DFT results

Task: estimate the transition-state theory on optB88-vdW//r2SCAN+rVV10 result for bis(ethylbenzene)molybdenum adsorbed on non-crystalline SiO2 with 4.1 surface OH groups per square nanometer (1.45 nm² cell) (remark: not checked against measurements; one patch of a glass that a learned potential made; the slab has a lower form).
Answer: Arrhenius activation energy of molecular desorption (250 °C) 1.31 eV, log10 of the rate constant of molecular desorption in s⁻¹ (150 °C) 2.8, log10 of the rate constant of molecular desorption in s⁻¹ (250 °C) 5.8, log10 of the rate constant of molecular desorption in s⁻¹ (350 °C) 7.8 and log10 of the rate constant of molecular desorption in s⁻¹ (450 °C) 9.3